Task: estimate the r2SCAN+D3(BJ) result for Mo2 Re1 S8 V1 [Pmm2].
Answer: V/N 17.3 Å^3/atom

Q: What does r2SCAN meta-GGA give for CsSnClIBr [P4/mmm] (+1.2% uniaxial strain along [100]) (remark: doubtful)?
A: The strain energy is 0.712 meV per atom.

Q: What does r2SCAN meta-GGA give for Ge1 Si1 Sn1 [P3m1] (-2% axial strain in the [11-20] direction)?
A: The calculated E_gap is 0.00 eV.

Q: What does DFT-LDA give for Nb3 Sn2 V3 [R32] ((0001) plane strained biaxially by +1.6%, remaining dimensions unchanged)?
A: The N(E) within ~0.2 eV of EF is 1.343 states/eV per atom, the strain energy is 8.923 meV per atom and the average in-plane stress (tensile positive) is 5.832 GPa.